Calculated properties

Cd2CsIn13LiPt8 (space group P4/nmm); r2SCAN+rVV10; surface energy γ of the lowest-energy face in its most stable termination 0.19 J m-2; work function ϕ of the energetically favoured termination of the easiest-to-form crystal face 1.44 eV
potassium yttrium tin selenide K3Y15Sn4Se14 (space group P-1); r²SCAN; surface energy γ of the lowest-energy face in its most stable termination 0.34 J m-2
Ba-Ni-Ga compound BaNi5Ga3 (space group P-6m2); r²SCAN; surface energy γ of the lowest-energy face in its most stable termination 0.46 J m-2; work function ϕ of the energetically favoured termination of the easiest-to-form crystal face 2.90 eV
N2O3Sr2Y3 (space group I4/mmm); r2SCAN+rVV10; surface energy γ of the lowest-energy face in its most stable termination 0.33 J m-2; work function ϕ of the energetically favoured termination of the easiest-to-form crystal face 3.25 eV
strontium titanium tantalum nitride Sr5Ti4TaN10 (space group P4/n); r²SCAN; surface energy γ of the lowest-energy face in its most stable termination 0.70 J m-2
manganese platinum boride Mn9Pt2B8 (space group Pbam); r²SCAN; surface energy γ of the lowest-energy face in its most stable termination 2.11 J m-2
Ac4AsSe3 (space group Pm-3m); r²SCAN; surface energy γ of the lowest-energy face in its most stable termination 0.51 J m-2; work function ϕ of the energetically favoured termination of the easiest-to-form crystal face 2.06 eV
C5Ca3Hf5O3 (space group P4/mmm); r²SCAN; surface energy γ of the lowest-energy face in its most stable termination 0.77 J m-2; work function ϕ of the energetically favoured termination of the easiest-to-form crystal face 1.65 eV
GeNPtSc2SrTh (space group P4/nmm); r²SCAN; surface energy γ of the lowest-energy face in its most stable termination 0.41 J m-2; work function ϕ of the energetically favoured termination of the easiest-to-form crystal face 1.68 eV
Ca-Ni-Rh-Ga compound Ca5Ni6Rh6Ga7 (space group R-3m), element: Rh; r²SCAN; surface energy γ of the lowest-energy face in its most stable termination 0.83 J m-2; work function ϕ of the energetically favoured termination of the easiest-to-form crystal face 2.84 eV; exposed Rh fraction on the most stable surface (top view) 7 %
Ba2C19Mg6Sc10SiZr14 (space group P-3m1); r²SCAN; surface energy γ of the lowest-energy face in its most stable termination 0.50 J m-2; work function ϕ of the energetically favoured termination of the easiest-to-form crystal face 2.36 eV
Sr2NiPdB2N2 (space group Pccm); r²SCAN; surface energy γ of the lowest-energy face in its most stable termination 0.59 J m-2; work function ϕ of the energetically favoured termination of the easiest-to-form crystal face 1.32 eV
ORbTe2Zr2 (space group P4/mmm); r2SCAN+rVV10; surface energy γ of the lowest-energy face in its most stable termination 0.34 J m-2; work function ϕ of the energetically favoured termination of the easiest-to-form crystal face 1.13 eV
B12Si2Sm3 (space group Cmmm), element: Si; r²SCAN; surface energy γ of the lowest-energy face in its most stable termination 1.22 J m-2; work function ϕ of the energetically favoured termination of the easiest-to-form crystal face 2.66 eV; exposed Si fraction on the most stable surface (top view) 60 %
yttrium actinium vanadium nitride YAc2V2N6 (space group I4/mmm); r²SCAN; surface energy γ of the lowest-energy face in its most stable termination 0.64 J m-2; work function ϕ of the energetically favoured termination of the easiest-to-form crystal face 1.26 eV
Cu-Al compound Cu4Al (space group I4/m), element: Al; r²SCAN; surface energy γ of the lowest-energy face in its most stable termination 1.49 J m-2; work function ϕ of the energetically favoured termination of the easiest-to-form crystal face 4.73 eV